Crystal, Symmetry, System, Method, Remark, Result
"magnesium and tantalum co-doped tetragonal-phase Hf0.5Zr0.5O2 (P42/nmc), at 3.12% and 6.25% of cation sites, respectively", -, "fully relaxed Zr15Hf14Ta2MgO64 supercell, one special quasi-random structure", r²SCAN, "the same calculation in r2SCAN+rVV10 missed its lab check; the tetragonal cell is distorted, and is tetragonal only on average", total energy relative to the ferroelectric orthorhombic phase (Pca21) 46.9 meV per formula unit
gaseous GeHBr, -, name: bromogermylene, G0W0@ωB97X-D3(BJ)//ωB97X-D3(BJ), -, "binding energy of occupied level 1, counted from the highest, with levels of like energy grouped 9.5 eV; binding energy of occupied level 2, counted from the highest, with levels of like energy grouped 11.1 eV; binding energy of occupied level 3, counted from the highest, with levels of like energy grouped 12.3 eV; binding energy of occupied level 4, counted from the highest, with levels of like energy grouped 17.2 eV"
antipolar orthorhombic (Pbca) Hf0.5Zr0.5O2 with La on 12.5% of the cation sites and Mo on 6.25% of the cation sites, -, "stress-free, one quasi-random Hf13Zr13La4Mo2O64 cell", r2SCAN+rVV10, not checked against measurements, calculated energy gap (counting any defect levels) 2.06 eV
clean GaAs(111)A-2×2, -, "neutral Se atom on As's site, 1.66 nm² cell", r2SCAN+rVV10, -, "mean length of the Se atom's bonds to the host (in the second atomic layer (a threefold site)) 2.48 Å; d̄_Se-host, fourth atomic layer 2.56 Å; mean distance from selenium in the sixth atomic layer to its bonded host neighbours 2.54 Å"
a-Ga2O3, -, "O atom (neighbours Ga at 1.83 Å (which has 4 O), Ga at 1.89 Å (5 O), Ga at 2.01 Å (6 O)), undefected host, quenched structure no. 6, broadening width 1 eV, energies corrected to reproduce the experimental peak in ZnO", r2SCAN with half a core hole, such values missed their lab check; a learned potential made the glass, "E_onset (O K-edge, σ = 0.25 Mb) 533.04 eV; center of gravity of the O K-edge absorption from 528 to 548 eV 539.41 eV; O K-edge NEXAFS peak position (1st of 3) 536.3 eV; position of the 2nd of 3 oxygen K-edge absorption peaks 538.0 eV; O K-edge absorption peak energy (3rd of 3 peaks) 539.9 eV"
wurtzite gallium nitride, -, "nitrogen self-interstitial paired with scandium substituting for gallium (N_i–Sc_Ga), minimum-energy configuration at every charge state", DD-r2SCAN, not checked against measurements, "defect relaxation volume in charge state +1 at E_F = E_VBM 17.2 Å3; V_rel (q = +1, E_F = CBM) 23.2 Å3; ∂E^f/∂ε_biax, (001) plane, tensile ε > 0, q = +1, E_F = VBM -501 meV/%; dE_f/dε for uniaxial stress ∥ [100] (ε > 0 in tension, q = +1, E_F = E_VBM, min. over orientations) -199 meV/%; upper limit over orientations of the formation energy vs. tensile strain slope, uniaxial stress along [100], charge +1, Fermi energy at the valence band edge -107 meV/%"
(101)-oriented α-cristobalite SiO2 with a single-silanol surface concentration of 4.9 × 10¹⁴ cm⁻², -, "C atom (in C2H6OSSb; bonded to 3 H and C) of the adsorbed product of the step O-Sb(OEt)2* + H2S → O-Sb(OEt)(SH)* + EtOH (earlier: Sb(OEt)3 binds at O-H and loses OEt as EtOH), at a coverage of 0.61/nm²", HSE06 ΔSCF on r2SCAN+rVV10 geometries, "not checked against measurements; the product may have lower forms; less sure, as electrons probably drifted into a level that the hole pulls down", core-level C 1s binding-energy shift (relative to C bonded to 3 H and C in gaseous Sb(OEt)3) -0.13 eV
non-crystalline In–Ga–Zn oxide with [In]:[Ga]:[Zn] = 2:1:3, -, "O atom (bonded to 1 In, 1 Ga and 2 Zn; 2.35 Å from the defect) at an O vacancy holding one H (charge -1; as H on metal; the missing O was bonded to 3 In and 1 Zn; nearest metals In at 2.0 Å, In at 2.1 Å, Zn at 2.4 Å, Zn at 3.2 Å and Zn at 3.2 Å)", r²SCAN, "such values missed their lab check; a learned potential made the glass; it may ionize in a larger cell; metals trap two of the electrons, and in HSE06 such forms are almost never as stable as charge +1; includes a lasting rearrangement of the glass", ¹⁷O NMR quadrupolar coupling parameter C_Q -1.84 MHz; EFG tensor asymmetry 0.46
non-crystalline In–Ga–Zn oxide with [In]:[Ga]:[Zn] = 1:3:2, -, "Zn atom (bonded to 5 O at 1.95 to 2.26 Å), quenched structure 6, no defects", LAK on r2SCAN geometries, such values missed their lab check; a learned potential made the glass, zinc-67 quadrupolar coupling C_Q 20.9 MHz
amorphous indium-gallium oxide (1:2 In:Ga), -, "Ga atom (bonded to 6 O; to 5 O without the defect; 2.99 Å from the defect) at an O vacancy (charge 0; the missing O was bonded to 1 In and 2 Ga; nearest metals Ga at 1.6 Å, In at 1.7 Å, Ga at 1.9 Å, Ga at 3.0 Å and Ga at 3.4 Å)", LAK on r2SCAN geometries, such values missed their lab check; a learned potential made the glass, ⁷¹Ga quadrupolar coupling constant C_Q 19.9 MHz
non-crystalline HfO2 carrying 6.7 fluorine atoms per nm² of surface, -, "N atom (bonded to N and O) of intact adsorbed N2O, at a coverage of 0.84/nm²", r2SCAN on r2SCAN+rVV10 geometries, "one small patch, and a learned potential made the glass; the surface is metastable, as it has a lower form", ground-state Bader charge of N -0.08 e
ordered In0.25Al0.75P, P-43m, "iridium substituting for indium (Ir_In), alloy with ordered site occupancies", r2SCAN with HSE06 band edges, "spin-orbit coupling matters here, and is left out; less sure for a partly filled d or f shell; the host's gap may be too narrow", (2+/+) CTL above the VBM 0.44 eV; (2+/+) CTL below the CBM 1.96 eV; (+/0) CTL above the VBM 1.06 eV; (+/0) CTL below the CBM 1.34 eV; (0/-) CTL above the VBM 1.48 eV; (0/-) CTL below the CBM 0.92 eV
the reaction MoF5* → MoF4* + F* on Si-terminated Mo3Si(110) precovered with 5.2 I per nm², -, 1.35 nm² cell, harmonic transition-state theory on optB88-vdW//rev-vdW-DF2, "the same calculation in rev-vdW-DF2 missed its lab check on clean surfaces' barriers; may be too fast, as any rise to the separated fragments isn't counted", "log10(k_1/s⁻¹), forward step, T = 200 °C 7.5; log10(k_1/s⁻¹), forward step, T = 300 °C 8.4; log10(k_1/s⁻¹), forward step, T = 400 °C 9.1; log10(s_r) at 300 °C, with s_r the reactive sticking coefficient without blocking by the layer 0.0"
amorphous gallium-zinc oxide (1:5 Ga:Zn), -, "O atom (bonded to 4 Zn; 3.72 Å from the defect) at an O vacancy (charge +2; the missing O was bonded to 1 Ga and 3 Zn; nearest metals Zn at 2.2 Å, Zn at 2.4 Å, Zn at 2.8 Å, Ga at 2.9 Å and Ga at 3.1 Å)", LAK on r2SCAN geometries, such values missed their lab check; a learned potential made the glass; includes a lasting rearrangement of the glass, ¹⁷O NMR quadrupolar coupling parameter C_Q 1.25 MHz
H-terminated Ge(110) (one H per surface Ge atom), -, "etch step (*Ge)(*GeH)2Ge• + C2F6(g) → (*Ge)(*GeH)2GeF + CF3(CF2)(g) (the dangling bond taking F from C2F6), 1.36 nm² supercell", r2SCAN+rVV10, -, Ge-F distance at the transition state (a bond that the reaction forms) 2.12 Å; scissile F–C bond length in the transition structure 1.76 Å; lower bound on the imaginary frequency of the transition state 605 cm⁻¹
ZnTe (F-43m) with N on 3.12% of the Te sites (5.6×10²⁰ cm⁻³), -, "periodic array of neutral dopants, at the undoped r2SCAN+rVV10 lattice", r²SCAN, the same calculation in HSE06 missed its lab check, spin-orbit-induced change in the Drude effective mass of the dopant-free host with the same number of holes in rigid bands 13 %